crystal, theory, remark, result
antiferroelectric PbZrO₃(001) with a cubic LaP(100) overlayer, r²SCAN+rVV10 with HSE06 band edges, -, VBO (LaP − PbZrO₃) 2.93 eV; CBO (LaP − PbZrO₃) -0.53 eV
scheelite HfGeO₄(112) with a hexagonal CdSe(101̄0) overlayer, r²SCAN+rVV10 with HSE06 band edges, -, VBO (CdSe − HfGeO₄) 2.84 eV; CBO (CdSe − HfGeO₄) -1.95 eV
half-Heusler LiAlSi(110) with a hexagonal CaIn₂P₂(101̄0) overlayer, r²SCAN+rVV10 with HSE06 band edges, -, VBO (CaIn₂P₂ − LiAlSi) -0.04 eV; CBO (CaIn₂P₂ − LiAlSi) 0.64 eV
P3121 BaZnO2(01-12) on I41/amd Mg2NF(001), r²SCAN+rVV10 with HSE06 band edges, -, VBO (BaZnO₂ − Mg₂NF) -1.23 eV; CBO (BaZnO₂ − Mg₂NF) -0.92 eV
"tetragonal InGaAs₂(112) [zincblende (110)] with a cubic CuI(110) overlayer, coincidence cell 2", hybrid DFT (HSE06), not checked against measurements, VBO (CuI − InGaAs₂) -0.24 eV; CBO (CuI − InGaAs₂) 1.72 eV
tetragonal CuAlS₂(110) with a tetragonal HgCdTe₂(112) [zincblende (110)] overlayer, r²SCAN+rVV10 with HSE06 band edges, -, VBO (HgCdTe₂ − CuAlS₂) 0.71 eV; CBO (HgCdTe₂ − CuAlS₂) -1.99 eV
I-42d AgInS2(103) on Fm-3m MgS(100), r²SCAN+rVV10 with HSE06 band edges, -, VBO (AgInS₂ − MgS) 0.72 eV; CBO (AgInS₂ − MgS) -1.66 eV
trigonal Tm₂O₂S(011̄1) with a trigonal SiO₂(101̄0) overlayer, r²SCAN+rVV10 with HSE06 band edges, 4f levels left out, VBO (SiO₂ − Tm₂O₂S) -2.39 eV; CBO (SiO₂ − Tm₂O₂S) 1.34 eV
cubic ZnTe(110) with a chalcopyrite CuInTe₂(110) overlayer, hybrid DFT (HSE06), -, VBO (CuInTe₂ − ZnTe) 0.43 eV
tetragonal ZnSnP₂(110) with a cubic CdS(110) overlayer, r²SCAN+rVV10 with HSE06 band edges, not checked against measurements, VBO (CdS − ZnSnP₂) -1.00 eV; CBO (CdS − ZnSnP₂) -0.61 eV
trigonal Ag₂BaS₂(0001) with a trigonal La₂O₃(0001) overlayer, r²SCAN+rVV10 with HSE06 band edges, -, VBO (La₂O₃ − Ag₂BaS₂) -1.72 eV; CBO (La₂O₃ − Ag₂BaS₂) 1.56 eV
orthorhombic AlGaN₂(100) [wurtzite (11-20)] with a layered perovskite Ca₃Ti₂O₇(110) overlayer, r²SCAN+rVV10 with HSE06 band edges, -, VBO (Ca₃Ti₂O₇ − AlGaN₂) -1.13 eV; CBO (Ca₃Ti₂O₇ − AlGaN₂) -1.49 eV
tetragonal Zr₃GeO₈(001) with a vacancy-ordered double perovskite Cs₂ZrCl₆(100) overlayer, r²SCAN+rVV10 with HSE06 band edges, -, VBO (Cs₂ZrCl₆ − Zr₃GeO₈) 0.82 eV; CBO (Cs₂ZrCl₆ − Zr₃GeO₈) 0.03 eV
hexagonal WSe₂(0001) with an orthorhombic AlInN₂(100) [wurtzite (11-20)] overlayer, r²SCAN+rVV10 with HSE06 band edges, -, VBO (AlInN₂ − WSe₂) -0.43 eV; CBO (AlInN₂ − WSe₂) 0.67 eV
F-43m GaSb(110) on P-4m2 AlInAs2(100) [zincblende (110)], r²SCAN+rVV10, not checked against measurements, VBO (GaSb − AlInAs₂) 0.86 eV; CBO (GaSb − AlInAs₂) 0.02 eV
tetragonal CaHCl(001) with a monoclinic HfSe₃(001) overlayer, r²SCAN+rVV10 with HSE06 band edges, -, VBO (HfSe₃ − CaHCl) 1.51 eV; CBO (HfSe₃ − CaHCl) -2.59 eV